## cubic MoMn$_3$S$_4$ (space group P-43m, #215)
r2SCAN results
remark: doubtful
heat of formation: -0.81 eV per atom